DFT results

According to r2SCAN, the strontium palladium tin phosphide SrPd₂SnP [P4/nmm, no. 129] has a first-neighbor distance r(Pd–P) of 2.39 Å, a first-neighbor distance r(Pd–Sn) of 2.75 Å and a first-neighbor distance r(Sr–Pd) of 3.25 Å.
According to r2SCAN+rVV10, C₁₄H₁₃NO₄S [P-1, no. 2] has a first-neighbor distance r(H–N) of 1.02 Å, a first-neighbor distance r(H–O) of 1.02 Å, a first-neighbor distance r(C–H) of 1.08 Å, a first-neighbor distance r(C–O) of 1.24 Å, a shortest C–C distance of 1.38 Å and a first-neighbor distance r(O–S) of 1.44 Å.
According to r2SCAN+rVV10, the potassium niobium telluride K₃NbTe₄ [I-43m, no. 217] has a first-neighbor distance r(Nb–Te) of 2.63 Å and a first-neighbor distance r(K–Te) of 3.46 Å.
At the r2SCAN level, the yttrium rhodium palladium germanide YRhPdGe₂ [P4/nmm, no. 129] shows a first-neighbor distance r(Pd–Ge) of 2.44 Å, a first-neighbor distance r(Rh–Ge) of 2.45 Å and a first-neighbor distance r(Y–Pd) of 3.15 Å.
At the r2SCAN level, BaCa₂Pt₂ intermetallic [Cmc2₁, no. 36] shows a shortest Pt–Pt distance of 2.81 Å, a first-neighbor distance r(Ca–Pt) of 2.87 Å and a first-neighbor distance r(Ba–Pt) of 3.49 Å.
At the r2SCAN level, the calcium ruthenium rhodium germanide CaRuRhGe₂ [I-4m2, no. 119] shows a first-neighbor distance r(Rh–Ge) of 2.43 Å, a first-neighbor distance r(Ru–Ge) of 2.43 Å and a first-neighbor distance r(Ca–Ge) of 3.26 Å.
According to r2SCAN, the nickel copper germanide NiCu₅Ge₂ [Pbam, no. 55] has a first-neighbor distance r(Ni–Ge) of 2.49 Å and a shortest Cu–Cu distance of 2.54 Å.
According to r2SCAN+U, the manganese molybdenum fluoride MnMoF₆ [P-1, no. 2] has a first-neighbor distance r(Mo–F) of 1.95 Å and a first-neighbor distance r(Mn–F) of 2.06 Å.
According to r2SCAN+rVV10, Cs₂PdI₂Cl₄ [I4/mmm, no. 139] has a first-neighbor distance r(Pd–Cl) of 2.32 Å, a shortest I–I distance of 2.84 Å and a first-neighbor distance r(Cs–Cl) of 3.65 Å.
According to r2SCAN+rVV10, Ba₂AlSbS₅ [Pnma, no. 62] has a first-neighbor distance r(Al–S) of 2.19 Å, a first-neighbor distance r(Sb–S) of 2.44 Å and a first-neighbor distance r(Ba–S) of 3.24 Å.
At the r2SCAN level, the strontium platinum germanide Sr₃Pt₃Ge [C2/m, no. 12] shows a first-neighbor distance r(Pt–Ge) of 2.49 Å, a shortest Pt–Pt distance of 2.72 Å, a first-neighbor distance r(Sr–Pt) of 3.10 Å and a first-neighbor distance r(Sr–Ge) of 3.19 Å.
At the r2SCAN level, Sr₃ZnIn₂ intermetallic [Cmmm, no. 65] shows a first-neighbor distance r(Sr–Zn) of 3.38 Å and a first-neighbor distance r(Sr–In) of 3.48 Å.
According to r2SCAN+U+rVV10, LiTl2CrBr6 [P21/c] has a first-neighbor distance r(Cr–Br) of 2.52 Å, a first-neighbor distance r(Li–Br) of 2.68 Å and a first-neighbor distance r(Tl–Br) of 3.30 Å.
According to r2SCAN+U, the silver iron oxide AgFeO₃ [R-3, no. 148] has a first-neighbor distance r(Fe–O) of 1.93 Å and a first-neighbor distance r(Ag–O) of 2.18 Å.
At the r2SCAN+rVV10 level, Fr₂GeCl₄ [I4/mmm, no. 139] shows a first-neighbor distance r(Ge–Cl) of 2.63 Å and a first-neighbor distance r(Fr–Cl) of 3.52 Å.
According to r2SCAN, Ba₂ZnIn intermetallic [Fm-3m, no. 225] has a first-neighbor distance r(Ba–In) of 3.63 Å and a first-neighbor distance r(Ba–Zn) of 3.63 Å.
At the r2SCAN level, the palladium platinum selenide PdPtSe₂ [P-4m2, no. 115] shows a first-neighbor distance r(Pt–Se) of 2.44 Å and a first-neighbor distance r(Pd–Se) of 2.45 Å.
According to r2SCAN+rVV10, K4Ho3BiTe8 [R-3m] has a first-neighbor distance r(Ho–Te) of 3.08 Å, a first-neighbor distance r(Bi–Te) of 3.13 Å and a first-neighbor distance r(K–Te) of 3.45 Å.
According to r2SCAN, Na3AuGe4 [Pmmn] has a shortest Ge–Ge distance of 2.58 Å, a first-neighbor distance r(Au–Ge) of 2.61 Å and a first-neighbor distance r(Na–Au) of 2.89 Å.
At the r2SCAN level, Pd₄Pt₂Cu₃ intermetallic [C2/m, no. 12] shows a first-neighbor distance r(Pd–Cu) of 2.60 Å and a first-neighbor distance r(Pt–Cu) of 2.63 Å.
According to r2SCAN, K₂NHS₂O₇ [P2₁/c, no. 14] has a first-neighbor distance r(N–H) of 1.03 Å, a first-neighbor distance r(N–O) of 1.45 Å, a first-neighbor distance r(S–O) of 1.45 Å and a first-neighbor distance r(K–O) of 2.71 Å.
According to r2SCAN, ZrCo4In [F-43m] has a shortest Co–Co distance of 2.43 Å, a first-neighbor distance r(Co–In) of 2.88 Å and a first-neighbor distance r(Zr–Co) of 2.88 Å.
At the r2SCAN level, LaCu3Rh4O12 [Im-3] shows a first-neighbor distance r(Cu–O) of 1.87 Å, a first-neighbor distance r(Rh–O) of 2.02 Å and a first-neighbor distance r(La–O) of 2.63 Å.
According to r2SCAN+rVV10, the cesium palladium protactinium telluride CsPdPaTe₃ [P2₁/m, no. 11] has a first-neighbor distance r(Pd–Te) of 2.71 Å, a first-neighbor distance r(Pa–Te) of 2.92 Å and a first-neighbor distance r(Cs–Te) of 3.76 Å.